Calculated properties

tetragonal Al$_4$Ni$_2$CoRu in P4/mmm
functional: DFT (r2SCAN)
near-Fermi-level density of states (DOS, window half-width ≈ 0.4 eV): 0.270 states/eV per atom
spin polarisation near the Fermi level: 16.47 %
largest on-site spin moment: 1.014 Bohr magnetons

hexagonal CoMnGe, Ga atom occupying a Co lattice site ($\mathrm{Ga_{Co}}$), substitution level 1/12
functional: GAM
near-Fermi-level density of states (DOS, window half-width ≈ 0.4 eV): 0.673 states/eV per atom
spin polarisation near the Fermi level: -38.56 %
cell spin magnetic moment: 50.43 Bohr magnetons
largest on-site spin moment: 3.520 Bohr magnetons

tetragonal Mg$_6$CaSr in P4/mmm
functional: DFT-PBEsol
near-Fermi-level density of states (DOS, window half-width ≈ 0.4 eV): 0.587 states/eV per atom

tetragonal Al$_2$CoTa in P4/mmm, neutral Al on the Co site ($\mathrm{Al_{Co}}$), periodic cell with 32 atoms
functional: DFT-PBEsol
near-Fermi-level density of states (DOS, window half-width ≈ 0.4 eV): 0.441 states/eV per atom
spin polarisation near the Fermi level: 1.47 %
cell spin magnetic moment: 0.821 Bohr magnetons
largest on-site spin moment: 0.208 Bohr magnetons

tetragonal PtNb in P4/mmm, neutral H at an interstitial site ($\mathrm{H_{i}}$), periodic cell with 32 atoms
functional: DFT-PBEsol
near-Fermi-level density of states (DOS, window half-width ≈ 0.4 eV): 0.587 states/eV per atom

A15 Cr$_3$Ge, Ga atom occupying a Ge lattice site ($\mathrm{Ga_{Ge}}$), x_Ga = 25%
functional: hybrid DFT (HSE06)
near-Fermi-level density of states (DOS, window half-width ≈ 0.4 eV): 0.531 states/eV per atom

tetragonal Cu$_2$RuTa in I4/mmm, Co atom occupying a Ru lattice site ($\mathrm{Co_{Ru}}$), substitution level 1/9
functional: HISS
near-Fermi-level density of states (DOS, window half-width ≈ 0.4 eV): 0.272 states/eV per atom

monoclinic Ga$_6$N$_5$As in Cm
functional: PBEsol+D3(BJ)
near-Fermi-level density of states (DOS, window half-width ≈ 0.4 eV): 0.041 states/eV per atom